* Ba₇Sb₄O [C2/m], neutral missing barium atom (V_Ba) (site 4 of 4), supercell of 36 atoms: DFT-r2SCAN average displacement of first-nearest-neighbor atoms away from the defect site 0.395 Å, maximum host-atom displacement Δr_max 0.733 Å
* NaCdSb [P4/nmm], neutral cadmium-on-antimony antisite defect (Cd_Sb), supercell of 24 atoms: DFT-r2SCAN average displacement of first-nearest-neighbor atoms away from the defect site -0.022 Å, maximum host-atom displacement Δr_max 0.101 Å
* ordered Sn₀.₅Ge₀.₅S₀.₁₂₅Se₀.₈₇₅ [Pm], neutral missing tin atom (V_Sn) (site 1 of 3), supercell of 32 atoms: r²SCAN+rVV10 average displacement of first-nearest-neighbor atoms away from the defect site 0.072 Å, maximum host-atom displacement Δr_max 0.515 Å
* Sc₈AgGa₂ [C2/m], neutral missing scandium atom (V_Sc) (10-fold site), supercell of 33 atoms: DFT-PBEsol average displacement of first-nearest-neighbor atoms away from the defect site -0.212 Å, maximum host-atom displacement Δr_max 0.852 Å
* Ge₅Si₇ [P2], neutral missing silicon atom (V_Si) (site 3 of 5), supercell of 48 atoms: DFT-r2SCAN average displacement of first-nearest-neighbor atoms away from the defect site -0.295 Å, maximum host-atom displacement Δr_max 0.444 Å
* Mo2IrRh [Pmm2], neutral Rh vacancy, 32-atom cell: DFT-r2SCAN average displacement of first-nearest-neighbor atoms away from the defect site -0.018 Å, maximum host-atom displacement Δr_max 0.047 Å
* Rh4NiZnIn2 [P4/mmm], neutral Rh vacancy, 32-atom cell: DFT-r2SCAN average displacement of first-nearest-neighbor atoms away from the defect site -0.078 Å, maximum host-atom displacement Δr_max 0.166 Å
* GeSiO4 [P21/c], neutral O vacancy (next to 1 Ge and 2 Si), 36-atom cell: DFT-r2SCAN average displacement of first-nearest-neighbor atoms away from the defect site -0.032 Å, maximum host-atom displacement Δr_max 0.301 Å
* ZnGaBi [F-43m], neutral Zn-on-Bi antisite, 24-atom cell: DFT-r2SCAN average displacement of first-nearest-neighbor atoms away from the defect site -0.275 Å, maximum host-atom displacement Δr_max 0.275 Å
* Ti8CN4 [R-3m], neutral Ti vacancy (4-fold site), 26-atom cell: DFT-r2SCAN average displacement of first-nearest-neighbor atoms away from the defect site 0.057 Å, maximum host-atom displacement Δr_max 0.117 Å
* CaHf₃N₄ [P6₃/mmc], neutral missing calcium atom (V_Ca), supercell of 48 atoms: DFT-r2SCAN average displacement of first-nearest-neighbor atoms away from the defect site 0.100 Å, maximum host-atom displacement Δr_max 0.103 Å
* NbFe₂Pd [P4/mmm], neutral iron-on-niobium antisite defect (Fe_Nb), supercell of 32 atoms: DFT-r2SCAN average displacement of first-nearest-neighbor atoms away from the defect site -0.035 Å, maximum host-atom displacement Δr_max 0.040 Å
* TiTaC [R3m], neutral Ti-on-Ta antisite (site 1 of 2), 24-atom cell: DFT-r2SCAN average displacement of first-nearest-neighbor atoms away from the defect site -0.010 Å, maximum host-atom displacement Δr_max 0.016 Å
* Ga₇As₆Sb [I4̄m2], neutral missing arsenic atom (V_As) (site 3 of 3), supercell of 28 atoms: DFT-r2SCAN average displacement of first-nearest-neighbor atoms away from the defect site -0.161 Å, maximum host-atom displacement Δr_max 1.004 Å
* ordered Mg₀.₃₇₅Cd₀.₁₂₅Zn₀.₅S [Cm], neutral missing sulfur atom (V_S) (site 8 of 8), supercell of 32 atoms: DFT-r2SCAN average displacement of first-nearest-neighbor atoms away from the defect site -0.161 Å, maximum host-atom displacement Δr_max 0.943 Å
* ordered Mg₀.₈₇₅Zn₀.₁₂₅O [Pmmm], neutral missing oxygen atom (V_O) (site 3 of 4), supercell of 32 atoms: DFT-r2SCAN average displacement of first-nearest-neighbor atoms away from the defect site -0.047 Å, maximum host-atom displacement Δr_max 0.286 Å